Simulation summary

1. SrNiPb2 (space group Cmcm): TM average DOS within approximately ±0.2 eV of the Fermi level 0.620 states/eV per atom